Simulation summary

Crystal, Symmetry, Theory, Remark, Result
Lu2O7TaY, "Cmcm, orthorhombic", r2SCAN+D3(BJ), doubtful: it includes the strain energy of another functional's geometry, formation energy -3.74 eV per atom
CdLa2O6V, "R-3, rhombohedral", HSE06 hybrid DFT, -, density 6.815 g/cm³; mean distance to the nearest neighbour 2.047 Å; lattice constant a 5.809 Å; lattice constant c 13.44 Å; mean distance from the Cd site to its 6 nearest neighbours 2.260 Å